1. reaction SiHFI2(g) + e⁻ → SiHFI⁺(g) + I⁻(g) + e⁻: r2SCAN-D4//ωB97X-D3(BJ) (remark: not checked against measurements) thermodynamic threshold (T = 0 K) 7.92 eV
2. gas-phase reaction BMe2(acac) → BMe(acac) + Me, acac: acetylacetonato: ωB97M-V//PBE0-D3(BJ) (remark: not checked against measurements) ΔH_diss(298 K) of the bond 229.4 kJ mol⁻¹, Gibbs free energy of reaction at 298 K and 1 bar 181 kJ mol⁻¹, Gibbs free energy of reaction at 500 K and 1 bar 146 kJ mol⁻¹, Gibbs free energy of reaction at 700 K and 1 bar 112 kJ mol⁻¹
3. CN adsorbed at the Ni-terminated (100) face of δ-Ni2Si, with axes b < a < c: RPBE//rev-vdW-DF2 (remark: the same calculation in rev-vdW-DF2 missed its lab check) formation energy relative to CH4(g), NH3(g) and H2(g) 2.44 eV
4. amorphous HfO2 with 6.7×10¹⁴ OH/cm², dimethylbis(methylcyclopentadienyl)hafnium adsorbed on a full inhibitor layer of butanethiol (bound by BuSH + OH* → C4H9S* + H2O; 3.3 per nm²), less one molecule per cell,, 1.19 nm² cell, gas at 10 Pa: transition-state theory on optB88-vdW//r2SCAN+rVV10 (remark: not checked against measurements; one patch of a glass that a learned potential made; with estimated vibrations) log10 of the equilibrium fractional coverage by the intact molecule at 250 °C, ignoring reactions -4.1
5. the gas-phase dissociative electron attachment e⁻ + n-C3F7OCH3 → CF3CF2CF2OCH2⁻ + H, parent molecule: heptafluoropropyl methyl ether: ωB97M-V//ωB97X-D3(BJ) (remark: not checked against measurements) thermodynamic threshold (T = 0 K) 3.15 eV
6. gaseous Si(CH2Ph)F3: PBE0-D3(BJ) Si-C bond distance, center to ligand 1.840 angstrom, Si-F bond distance, center to ligand 1.580 angstrom, q(Si) of the central atom, IAO 1.94 e, central-atom Si charge from Bader charge analysis 3.21 e
7. gas-phase dissociation ZnCl(NMe2) → ZnCl + NMe2: B2GP-PLYP-D3(BJ)//ωB97X-D3(BJ) (remark: not checked against measurements) BDE(0 K) 2.85 eV
8. tetragonal polymorph of HfO2 (P42/nmc) with 6.25% of its cation sites taken by Ca and 6.25% by Mo, stress-free, one quasi-random Hf28Ca2Mo2O64 cell: DFT (r2SCAN) (remark: not checked against measurements; the tetragonal cell is distorted, and is tetragonal only on average; the cell is held, and may deform if free) mean high-frequency relative permittivity 4.79
9. gas-phase dissociation Ga(MeCp) → Ga + MeCp: ωB97M-V//ωB97X-D3(BJ) (remark: not checked against measurements) BDE(0 K) 3.49 eV
10. 3C-SiC, O_C defect, charge +1, 1 unpaired electron, no free-carrier scattering, 1e20 defects/cm³: r2SCAN + T-matrix and Boltzmann transport (remark: this method missed its lab check on dopants that give free carriers; the defect's scattering is probably a little low; leaves out scattering by the defect's spin or reorientation) mean inverse phonon lifetime at 2 THz from defect-induced force-constant changes alone 0.79 ns⁻¹, mean inverse phonon lifetime at 3 THz from defect-induced force-constant changes alone 7.3 ns⁻¹, mean inverse phonon lifetime at 4 THz from defect-induced force-constant changes alone 99 ns⁻¹, mean inverse phonon lifetime at 6 THz from defect-induced force-constant changes alone 89 ns⁻¹, mean inverse phonon lifetime at 8 THz from defect-induced force-constant changes alone 39 ns⁻¹, mean inverse phonon lifetime at 12 THz from defect-induced force-constant changes alone 76 ns⁻¹
11. clean Si(001)-2x1, rebonded SB-stepped, reaction Ge2H6(g) → Ge2H5* + H* (dissociative adsorption) at two neighbouring rebonded atoms at a step's foot (bare Si and bare Si), 4.73 nm² cell: HSE06-D3(BJ)//r2SCAN+rVV10 (remark: r2SCAN+rVV10 missed its lab check on barriers; the steps were kept buckled, though a level form with spins is lower in some methods) ETS relative to separated reactants -0.77 eV
12. MoCl on the (321) surface of molybdenum precovered with 7.2 chlorine atoms per nm², 1.11 nm² cell: r2SCAN+rVV10//rev-vdW-DF2 (remark: the same calculation in rev-vdW-DF2 missed its lab check on clean surfaces; the layer rearranges into a higher form than its reference, and a lower one may exist; an adsorbed state may be short-lived) E_f [reference phases: Mo(s), HCl(g), H2(g)] -0.21 eV, change in adsorption energy relative to the clean surface (positive = weaker binding) 1.78 eV
13. amorphous SiO2 with 4.1 OH per nm², etch step (*O)3Si(OH) + HCOOH(g) → (*O)2Si(OCHO)(OH) + *OH (HCOOH breaking the Si-O back bond), at the Si that starts bonded to O at 1.59, O at 1.62, O at 1.64 and O at 1.65 Å, whose 1.62 Å bond breaks, 1.45 nm² cell: HSE06-D3(BJ)//r2SCAN+rVV10 with a CCSD(T) cluster correction (remark: not checked against measurements; one patch of a glass that a learned potential made; one site of one small amorphous model; the surface is metastable, as it has a lower form) reactant adsorption energy (negative if bound) -0.90 eV, reaction energy from separated reactants to product 0.45 eV
14. free-standing (110) film of 12 cation layers cut from zinc blende (F-43m) AlN, indexed on a 4.4 × 4.4 × 4.4 Å cell, bare: one-shot HSE06 on r2SCAN+rVV10 orbitals and geometries (remark: not checked against measurements; the k-mesh can miss a band edge) electron affinity measured from the bulk EC to the mean of the two surface vacuum levels 2.54 eV
15. Σ19 [-111] symmetric tilt GB with boundary plane (532) in BCC Nb: DFT-PBEsol (remark: not checked against measurements; may depend on the cell's size) W_sep 4.27 J m-2
16. amorphous Si3N4 with surface densities of 4.3 NH2 and 4.3 NH per nm², RuO4 adsorbed on a full inhibitor layer of pivalic acid (bound by tBuCOOH + NH2* → C5H9O2* + NH3; 3.4 per nm²), less one molecule per cell,, 1.16 nm² cell, gas at 10 Pa: transition-state theory on rev-vdW-DF2//r2SCAN+rVV10 (remark: not checked against measurements; one patch of a glass that a learned potential made; the slab has a lower form; with estimated vibrations) log10 of the equilibrium fractional coverage by the intact molecule at 250 °C, ignoring reactions -6.5
17. Zn-site-doped InGaZnO4 (R3m, Lu/(Lu + Zn) = 6.25 at.%, N_Lu = 7.7×10²⁰ cm⁻³), crystal with Ga and Zn in separate layers, periodic array of neutral dopants, at the undoped r2SCAN lattice: DFT (r2SCAN) (remark: not checked against measurements) average relative change in lattice parameter for an unconstrained cell 0.294 %, relative change in lattice parameter c on relaxing the cell 0.443 %, lattice strain perpendicular to the c axis upon cell relaxation 0.219 %, ratio of linear lattice strain to dopant concentration, ε/N 3.83 Å3, calculated strain-only band gap change ΔEg on doping -0.038 eV
18. tantalum adatom on copper (111): DFT-PBEsol (remark: the same calculation in r2SCAN+rVV10 missed its lab check on barriers) ΔE_hop, easy direction 0.050 eV
19. MoO* → Mo* + O* on Si-terminated tetragonal MoSi2(112): harmonic transition-state theory on optB88-vdW//rev-vdW-DF2 (remark: the same calculation in rev-vdW-DF2 missed its lab check on barriers; the saddle has no imaginary mode on a rigid slab; a much lower path may exist) decadic logarithm of the forward rate coefficient in s⁻¹ at 200 °C 1.1, decadic logarithm of the forward rate coefficient in s⁻¹ at 300 °C 3.1, decadic logarithm of the forward rate coefficient in s⁻¹ at 400 °C 4.6, log10 of the reverse reaction rate per site in s⁻¹ at unit coverages and 300 °C 6.8
20. gas-phase proton-transfer reaction CuI + CH3OH → Cu(CH3O) + HI: r2SCAN-D4//ωB97X-D3(BJ) (remark: the same calculation in ωB97M-V missed its lab check on transition metals' reaction enthalpies) enthalpy change of the reaction at 298 K 156.7 kJ mol⁻¹
21. the reaction CO* → C* + O* on Ni(111): optB88-vdW//rev-vdW-DF2 (remark: the same calculation in rev-vdW-DF2 missed its lab check) activation energy (Ea) relative to the adsorbed reactant state 2.84 eV, transition-state energy relative to the gas-phase reactant 0.91 eV
22. gas-phase electron-impact dissociative ionization e + Mo(CO)3 → Mo(CO)2⁺ + CO + 2e: PBE0-D3(BJ)//ωB97X-D3(BJ) (remark: not checked against measurements) thermodynamic threshold (T = 0 K) 9.77 eV
23. SnF4 (bulk) [I4/mmm], etch reaction SnF4(s) + TMEDA(g) → SnF4(TMEDA)(g) (TMEDA = tetramethylethylenediamine): rev-vdW-DF2//r2SCAN+rVV10 (remark: only r2SCAN+rVV10 has a lab check's verdict) net reaction energy per atom removed -0.88 eV
24. the reaction SiHI* → SiI* + H* on Ru/Si-terminated CsCl-type RuSi(110): r2SCAN+rVV10//rev-vdW-DF2 (remark: the same calculation in rev-vdW-DF2 missed its lab check) activation energy (Ea) relative to the adsorbed reactant state 0.34 eV